{"compound": "YMnFeO5", "space_group": "Pbam", "method": "r2SCAN+U", "volume [Å³ per atom]": 11.1}